Calculated properties

Formula  Space group  Case  Method  Remark  Zero phonon line (electron capture at charge 0) [eV]  Relaxation energy (electron capture at charge 0) [eV]  Mean phonon energy (electron capture at charge 0) [meV]  Lower bound on the Huang Rhys factor (electron capture at charge 0)  Classical barrier to nonradiative capture (electron capture at charge 0) [eV]  Emission peak if radiative (electron capture at charge 0) [eV]
quartz (SiO2)  P3221  B incorporated on the Si sublattice  HSE06  a lower state may be missing; not checked against measurements  6.01  1.57  107  14.7  3.14  4.44